Calculated properties

Within r2SCAN+rVV10, one Y atom on free-standing monolayer 1H-WS2 with O in place of one S of the upper face (at the transition state for passing through) is found to have a h above the central plane of the sheet of 0.78 Å, a Bader partial charge of yttrium of 1.69 e, a site-projected moment of Y (Hirshfeld scheme) of 0.18 Bohr magnetons, a total magnetic moment of 1 Bohr magnetons, a shortest Y–O distance d_min of 2.01 Å and a shortest Y–W distance d_min of 2.55 Å.
Within r2SCAN+rVV10, one S atom on free-standing monolayer h-BN with a Stone–Wales defect (the relaxed defect's two sides differ, and one is called the upper, at its deepest site) (remark: bonds of the sheet break open; new bonds form within the sheet; the atom heals the defect) is found to have a vertical height above the monolayer's mid-plane of -1.98 Å, an AIM atomic charge q(S) of -0.25 e, a magnetic moment of S inside the projector-augmented-wave sphere of 0.00 Bohr magnetons, a nearest-neighbor distance from guest S to sheet N of 1.88 Å, a displacement of the most displaced sheet atom of 1.06 Å and a total spin magnetic moment of 0.00 Bohr magnetons.
single Sr atom on free-standing monolayer 1H-WS2 with a V_WS3 vacancy complex (one W and three neighbouring S, cut from the upper face) (landing site when arriving from above) was studied in r2SCAN+rVV10 (remark: this method missed its lab check), where its h above the central plane of the sheet equals 2.70 Å.
Within r2SCAN+rVV10, single V atom on unsupported 1H-phase WS2 monolayer with one substitutional O at an upper-face S site (landing site when arriving from above) (remark: this method missed its lab check) is found to have a h above the central plane of the sheet of 2.26 Å.